* amorphous Ga-Zn oxide (Ga:Zn = 2:1), Ga atom (bonded to 4 O at 1.83 to 1.89 Å), defect-free, quenched sample 4: LAK on r²SCAN geometries (remark: such values missed their lab check; a learned potential made the glass) C_Q(⁷¹Ga) 18.2 MHz
* gaseous InMePh, name: methyl(phenyl)indium: binary-encounter-Bethe (BEB) theory on G0W0 levels//ωB97X-D3(BJ) (remark: not checked against measurements) total electron ionization cross section at 8 eV 0.171 Å², total electron ionization cross section at 10 eV 0.985 Å², total electron ionization cross section at 12 eV 2.32 Å², total electron ionization cross section at 15 eV 5.01 Å², total electron ionization cross section at 20 eV 9.81 Å², total electron ionization cross section at 30 eV 16.5 Å²
* Cl interstitial near the amorphous HfO<sub>2</sub>/amorphous In<sub>3</sub>GaZn<sub>2</sub>O<sub>8</sub> interface, 0.3 Å into the amorphous In3GaZn2O8 from interface 2, bonded to 1 O + 1 Zn at charge +1, bonded to 2 Hf + 1 Zn at charge -1: TASK (remark: one site in one model; a metastable level in HSE06; the glass itself may hold the carrier; includes a wider rearrangement of the stack; not converged with the cell's size; the same calculation in HSE06 missed its lab check) (+1/0) charge transition level above the VBM of amorphous In<sub>3</sub>GaZn<sub>2</sub>O<sub>8</sub> 0.81 eV
* gaseous TaCl3F2: ωB97X-D3(BJ) permanent electric dipole moment (μ) 0.01 D
* a-In–Ga–Zn–O with cation ratio In:Ga:Zn = 1:4:1, O atom (bonded to 3 Ga; 3.95 Å from the defect) at an O vacancy (charge +2; the missing O was bonded to 2 Ga and 1 Zn; nearest metals Ga at 1.6 Å, Ga at 2.4 Å, Zn at 2.7 Å, Ga at 3.0 Å and Ga at 3.5 Å): LAK on r²SCAN geometries (remark: such values missed their lab check; a learned potential made the glass; includes a lasting rearrangement of the glass) ¹⁷O quadrupolar coupling constant C_Q 5.51 MHz
* Y atom dissolved interstitially in amorphous HfO<sub>2</sub>, charge +3, Fermi level at mid-gap, mean over cells' lowest sites: r²SCAN+rVV10 on r²SCAN geometries (remark: not checked against measurements; a learned potential made the glass; the glass settled further in some cells) formation energy in the Y-rich limit (bulk Y reference) -5.36 eV, solution energy relative to an isolated Y atom -9.69 eV
* single Ru adatom on Au(111) with both in-plane lattice constants reduced by 1.5%: r²SCAN+rVV10 (remark: this method missed its lab check on metal adatoms) adatom binding energy relative to the free atom (negative = bound) -3.134 eV
* In-Ga-O in the amorphous phase (In:Ga at. ratio 1:5), In atom (with a share of the trapped electrons; neighbours O at 2.12, 2.14, 2.17 and 2.29 Å; nearest metal Ga at 2.66 Å; 1.8 Å from the defect) at an O vacancy (charge 0; the missing O was bonded to 1 In and 2 Ga; nearest metals Ga at 1.5 Å, In at 1.8 Å, Ga at 2.3 Å, Ga at 3.2 Å and Ga at 3.4 Å): r2SCAN (remark: not checked against measurements; a learned potential made the glass; with the core hole its sign may differ) In 1s XPS binding energy shift (initial-state approximation) referenced to the mean of all In sites in the defect-free film 0.25 eV, defect-induced initial-state shift in the In 1s binding energy of the same atom 0.20 eV